formula, space group, functional, remark, lowest optical phonon at the zone centre (negative if imaginary) [cm⁻¹]
CoPd2Ni4, R3m, SevenNet-l3i5 (machine-learned potential), -, 53.98
BaPd2SnSb, P2_1/m, PET-OMat-S (machine-learned potential), -, 34.64
Ba4PBiO, I4mm, MACE-MPA-0 (machine-learned potential), -, 31.83
SrRuRhSi2, I-4m2, PET-MAD-S 1.6 (machine-learned potential), -, 133.2
Pd5Te, C2/m, PET-OMat-S (machine-learned potential), -, 55.99
SrAu2Zn2, P4/nmm, PET-OMat-S (machine-learned potential), -, 10.29
MnFeCoNi, P3m1, r2SCAN, doubtful, -98.53
ordered Hg0.2Zn0.8S0.6Te0.4, R3m, SevenNet-l3i5 (machine-learned potential), -, 25.69
Zr4SnC2Se, P-6m2, PET-MAD-S 1.6 (machine-learned potential), -, 52.38
Y4BiTe3, I4/mmm, PBEsol, -, 26.18
AuIn2SnBi, P3m1, PBEsol, -, 48.59
Fe2Co2Al7, C2/m, PBEsol, -, 134.5
Nb5W4, I4/mmm, SevenNet-l3i5 (machine-learned potential), -, 85.93
Ca2AsH, P4/nmm, PBEsol, -, 91.49
Ca6Mg5Al, Immm, PET-MAD-S 1.6 (machine-learned potential), -, 46.10
CaFeC, P4/nmm, PBEsol, -, 112.8
Rh2Ni, Pmmn, MACE-MPA-0 (machine-learned potential), -, 88.32
Y2PtIn, P4/mmm, PET-OMat-S (machine-learned potential), -, 64.96
Pb4SnS4Se, Cm, PBEsol, -, 39.00
WVO4, Pmn21, PBEsol, doubtful, 104.0
Ti2PdZn, I4/mmm, PBEsol, -, 133.9
Fe2PtPdNi2, P4/mmm, PET-OMat-S (machine-learned potential), -, 73.26
AuAg4, I4/m, PET-MAD-S 1.6 (machine-learned potential), -, 81.03
TaNb6Co6, R-3m, PET-OMat-S (machine-learned potential), -, 78.10